First-principles data

[rev-vdW-DF2] Al(Me-amd)Cl adsorbed on Al-terminated Ni2Al3(10-11), Me-amd: N,N'-dimethylacetamidinate: C-C bond length within the adsorbate = 1.52 Å, Al-Cl bond length within the adsorbate = 2.15 Å